## ZrRhGe in Pnma, (010) slab, slab thickness = 8.0 Å
PBEsol results
electron work function: 4.34 eV

## ordered Hf$_{0.2}$Zr$_{0.8}$Zn in P4/mmm, (110) slab, slab thickness = 9.3 Å
HISS results
electron work function: 4.22 eV